DFT results

Crystal; Space group; Case; Functional; Result
C26H22Bi2Br6S4(-113) surface; P-1; outermost layer H, subsurface H2S, from the bulk band edges; r2SCAN+rVV10; ionization potential (IP) 5.9 eV
KTaS5; P21/c; Br(S) center, 4e site at (0.45, 0.08, 0.05), most favorable growth conditions for the defect; r2SCAN with HSE06 band edges; defect formation energy E^f for a mid-gap Fermi level 1.30 eV
ruarsite (RuAsS); -; (001) face, outermost layer As, subsurface S; r²SCAN; work function φ 5.0 eV
LuNbO4; P2/c; (010) surface, ending in 2 O over Lu, from the bulk band edges; r²SCAN; electron affinity (EA) 4.0 eV